TaWMo (Fmm2), -1.6% biaxial strain in the (001) plane / EAM (force field) / V/N: 16.1 A^3/atom
ordered ZnSn<sub>0.5</sub>Si<sub>0.5</sub>O<sub>3</sub> (R3, no. 146), (0001) biaxial strain, ε = -1.2% / r²SCAN / V/N: 10.0 A^3/atom
wurtzite GaN (P6<sub>3</sub>mc, no. 186), +1% uniaxial strain parallel to [1-100] / GFN1-xTB (tight binding) / strain-induced change in total energy: 0.596 meV/atom / stress along the uniaxial loading direction (positive for tension): 1.463 GPa
AlBNAs (R3m), at 2 GPa / rev-vdW-DF2 / density of states within about 0.2 eV of the Fermi energy: 0.147 states/eV per atom
ordered GaSe<sub>0.5</sub>S<sub>0.5</sub> (P6<sub>3</sub>mc, no. 186) / PBE+D3(BJ) / V/N: 23.0 A^3/atom
Cr<sub>4</sub>N (P-43m, no. 215) / GGA-PBE / density of states within about 0.2 eV of the Fermi energy: 1.542 states/eV per atom
AgCuGa2Se4 (I-4), at 6 GPa / HSE / computed E<sub>g</sub>^dir: 1.550 eV
InGa<sub>2</sub>P<sub>3</sub> (Cmc2<sub>1</sub>, no. 36), +1% uniaxial strain parallel to [100] / GFN1-xTB (tight binding) / strain-induced change in total energy: 0.708 meV/atom / stress along the uniaxial loading direction (positive for tension): 0.967 GPa
Hf5CO4 (R-3m), on the lattice of Hf5CN4 / GGA-PBEsol / density of states within about 0.2 eV of the Fermi energy: 0.400 states/eV per atom
InGaN2 (Pmc21), -1.5% uniaxial strain along [010] / GGA-PBEsol / longest N bond length in the first coordination shell: 2.166 angstrom / mean ε<sub>trans</sub>: 0.438 %
Ge<sub>2</sub>N<sub>2</sub>O (Cmc2<sub>1</sub>, no. 36) / r²SCAN / electron effective mass m*: 0.32 mₑ
SnSi5Ge6 (Cm), -2.4% uniaxial strain along [100] / PET-OMAD-S (machine-learned potential) / V/N: 22.0 A^3/atom
ordered Cd<sub>0.625</sub>Zn<sub>0.375</sub>Se (Cm, no. 8) / Stillinger-Weber (force field) / polycrystalline shear modulus in the Voigt-Reuss-Hill approximation: 30.91 GPa / Hill-averaged Young's modulus: 78.86 GPa / Hill-averaged Poisson ratio: 0.276 / polycrystalline longitudinal elastic wave velocity v<sub>l</sub>: 4.221 km/s / transverse acoustic velocity v<sub>T</sub> in polycrystalline form: 2.349 km/s / θ<sub>D</sub>^el: 263.7 K
HfGeTe<sub>4</sub> (Cmc2<sub>1</sub>, no. 36) / rev-vdW-DF2 / formation energy: -0.46 eV atom⁻¹
Hf<sub>2</sub>AuAl<sub>3</sub> (R-3m, no. 166), biaxially strained by +2.4% in the (11-20) plane, cell otherwise fixed / LDA / density of states within about 0.2 eV of the Fermi energy: 0.708 states/eV per atom / strain-induced change in total energy: 20.41 meV/atom / average in-plane normal stress (+ tensile, − compressive): 7.759 GPa
SrBaRhO<sub>4</sub> (I4mm, no. 107), biaxially strained by +2.4% in the (001) plane, cell otherwise fixed / GGA-PBEsol / strain-induced change in total energy: 15.20 meV/atom / average in-plane normal stress (+ tensile, − compressive): 6.747 GPa
Sc<sub>3</sub>AlIn<sub>2</sub>N<sub>6</sub> (P31m, no. 157) / PET-OMat-S (machine-learned potential) / formation energy: -1.08 eV atom⁻¹
ordered Sb<sub>2</sub>Se<sub>0.5</sub>Te<sub>2.5</sub> (Cm, no. 8), external pressure of 4 GPa / PET-MAD-S 1.6+D3(BJ) (machine-learned potential) / V/N: 28.3 A^3/atom
ZrSiC<sub>2</sub> (P3m1, no. 156), ordered P3m1 structure with 38% unlike-atom pairs / GGA-PBE / formation energy: -0.04 eV atom⁻¹
Ca2OsH6 (Fm-3m) / GGA-PBEsol / lattice parameter a: 7.147 angstrom / crystallographic density D<sub>x</sub>: 5.029 g/cm³ / avg. NN distance r<sub>NN</sub>: 1.896 angstrom / shortest Ca–neighbor distance in the first coordination shell: 2.528 angstrom / longest Ca bond length in the first coordination shell: 2.528 angstrom
Co<sub>3</sub>Ni<sub>2</sub>Si<sub>10</sub> (Immm, no. 71), (001) biaxial strain, ε = -1.5% / GGA-PBEsol / density of states within about 0.4 eV of the Fermi energy: 0.206 states/eV per atom / average in-plane normal stress (+ tensile, − compressive): -5.666 GPa
PdBr2 (C2/c), +1.2% shear strain between [001] and [010] / PBE+D3(BJ) / electron effective mass m*: 0.59 mₑ
CuAu-type In<sub>0.5</sub>Ga<sub>0.5</sub>As / LDA (remark: doubtful) / stiffness matrix element C44: 44.40 GPa / Hill-averaged Poisson ratio: 0.289 / hardness (Vickers, empirical estimate): 4.833 GPa / polycrystalline longitudinal elastic wave velocity v<sub>l</sub>: 4.398 km/s / transverse acoustic velocity v<sub>T</sub> in polycrystalline form: 2.394 km/s / θ<sub>D</sub>^el: 272.4 K
CoPd (Cmmm, no. 65), +1% uniaxial strain parallel to [001] / GGA-PBEsol / total magnetic moment per atom: 1.08 Bohr magnetons per atom; vs expt.: unstrained CoPd (phase not stated): saturation moment per atom 1.16 μB
WMoO6 (P21/m), +1% biaxial strain in the (001) plane / PET-MAD-S 1.6 (machine-learned potential) / strain-induced change in total energy: 2.029 meV/atom / average in-plane normal stress (+ tensile, − compressive): 2.320 GPa
WMoS3Se (P3m1), +1.2% biaxial strain in the (0001) plane / LAK / computed energy band gap: 0.87 eV
InGa4P4Sb (R3m), +1% uniaxial strain along [0001] / r²SCAN / V/N: 23.1 A^3/atom
WS2 (P63/mmc), +3.6% biaxial strain in the (0001) plane / GFN1-xTB (tight binding) / strain-induced change in total energy: 30.73 meV/atom / average in-plane normal stress (+ tensile, − compressive): 7.569 GPa
LaBiAl2O6 (P4/mmm) / r²SCAN+D3(BJ)-ATM / formation energy: -2.95 eV atom⁻¹
PbHgSeTe (R3m, no. 160) / LDA / V/N: 27.0 A^3/atom
Na<sub>4</sub>PtPd (R-3m, no. 166) / PET-OMat-S (machine-learned potential) (remark: without LO-TO splitting) / maximum zone-center phonon frequency (no LO-TO splitting): 171 cm⁻¹
Ge<sub>9</sub>SnSi<sub>2</sub> (Cm, no. 8), uniaxial [010] strain of +4.5%, laterally clamped / GGA-PBEsol / strain-induced change in total energy: 18.23 meV/atom / stress along the uniaxial loading direction (positive for tension): 5.323 GPa